Calculations on Ag5InF8 (C2/m) with DFT (r2SCAN) yield an elastic constant (C44) of 6.9 GPa, an elastic constant (C55) of 3.6 GPa, an elastic constant (C66) of 3.3 GPa, an elastic constant (C15) of -3.9 GPa, an elastic constant (C25) of -3.0 GPa and an elastic constant (C35) of -5.7 GPa. With DFT (r2SCAN), we obtain for Mg3Pt2 (C2/m) a states at the Fermi level of 0.29 per eV per atom. Calculations on Bi2CuRhO6 (P2_1/c) with DFT (r2SCAN) yield a magnetic moment of 0.0 μB per atom. Calculations on EuAs2O6 (P-31m) with DFT (r2SCAN) yield an absorption of a small sphere in water (400 to 700 nm) of 0.61 μm²/μm³ and an absorption of a small sphere in water (700 to 1350 nm) of 6.2 μm²/μm³. Calculations on NbAu (Cmme) with DFT (r2SCAN) yield a states at Fermi level with spin-orbit coupling of 0.63 per eV per atom. With r2SCAN+U, we obtain for Sr2NiWO6 (C2/m) a gap slope with pressure of -13.4 meV/GPa, a calculated gap slope with log volume of 2.08 eV, a calculated least direct gap slope with log volume of 2.25 eV, a log moment slope with log volume of -0.02 and a hydrostatic bulk modulus of 155 GPa. With DFT (r2SCAN), we obtain for SrZnGa2Al (I-4m2) a states at the Fermi level of 0.23 per eV per atom. With DFT (r2SCAN), we obtain for RbLiHgF6 (P312) an electron density of states mass of 7.4 m_e, an effective density of conduction states at 300 K of 5.1e+20 per cm³, a distance to the next conduction band of its spin of 0.08 eV, a distance to the conduction bottom of the other spin of 4.42 eV, a hole mass of 24 m_e and a hole density of states mass of 17 m_e. With DFT (r2SCAN), we obtain for NaLaGa4S8 (Fddd) an electron mass (along c) of 0.60 m_e, an electron mass (along a) of 0.65 m_e and an electron mass (along b) of 1.3 m_e. Calculations on MgPdPtCu (F-43m) with DFT (r2SCAN) yield an elastic constant (C11) of 184 GPa, an elastic constant (C12) of 138 GPa and an elastic constant (C44) of 93.9 GPa. With DFT (r2SCAN), we obtain for La2Ti2O5Se2 (C2/m) a distance to the next valence band of 0.01 eV. With DFT (r2SCAN), we obtain for TiMoGa6 (P4/mmm) a volume of 15 Å³ per atom.